First-principles data

Calculations on an O atom (neighbours Zn at 1.89 Å (which has 4 O), Zn at 2.01 Å (4 O), In at 2.07 Å (5 O)) in reduced-density amorphous InGaZnO4 (ρ = 4.75 g cm⁻³) (defect-free quenched configuration #7, spectral broadening 1 eV, measured ZnO peak used as the energy calibration standard) with r²SCAN with a full core hole (remark: not checked against measurements; a learned potential made the glass) yield a peak cross-section of the O K-edge absorption (1st of 2 peaks) of 0.94 Mb and a peak cross-section of the O K-edge absorption (2nd of 2 peaks) of 0.55 Mb.